- Zr3Nb2Cr3N8 (space group Pm): MACE-MPA-0 (machine-learned potential) bulk modulus 225 GPa
- TiCrN2 (space group Pmm2, orthorhombic): SevenNet-l3i5 (machine-learned potential) bulk modulus 312 GPa
- Al5As3Sb2 (space group Imm2, orthorhombic): SevenNet-0 (machine-learned potential) bulk modulus 59 GPa
- rocksalt zirconium nitride: LAK bulk modulus 251 GPa [measured: bulk modulus = 248 GPa]
- Ta3VW2N6 (space group Pmm2): PET-OMAD-S (machine-learned potential) bulk modulus 335 GPa
- MnFeCo3Ni3 (space group Pmm2, orthorhombic): PET-OMat-S (machine-learned potential) bulk modulus 171 GPa
- Cu2In2Bi (space group P3m1, trigonal): PET-OMat-S (machine-learned potential) bulk modulus 58 GPa
- CoZrO3 (space group R3c, rhombohedral): SevenNet-0 (machine-learned potential) bulk modulus 146 GPa
- B2Te5 (space group I4/m, tetragonal): PET-MAD-S 1.6 (machine-learned potential) bulk modulus 26 GPa
- Mg2GeSiN4 (space group Pc, monoclinic): PET-MAD-S 1.6+D3(BJ) (machine-learned potential) bulk modulus 169 GPa
- MnFeCo2Ni4 (space group Pmm2, orthorhombic): PET-OMat-S (machine-learned potential) bulk modulus 158 GPa
- Ta2SiC (space group P4/mmm, tetragonal): DFT (PBE) bulk modulus 212 GPa
- ZnSiO3 (zinc metasilicate) (space group Ibam, orthorhombic), Ibam starting geometry: SevenNet-0 (machine-learned potential) bulk modulus 121 GPa [measured: ZnSiO3 (ilmenite): bulk modulus = 216 GPa (K' assumed 4, static compression XRD)]
- Hf2Zr2CN3 (space group P-6m2, hexagonal): PET-OMat-S (machine-learned potential) bulk modulus 211 GPa
- In3PAs2 (space group P3m1, trigonal): GFN1-xTB (tight binding) bulk modulus 58 GPa
- rock-salt LiCl (space group Fm-3m): DFT (r2SCAN) bulk modulus 36 GPa [measured: bulk modulus = 29.8 GPa (rocksalt, 293 K)]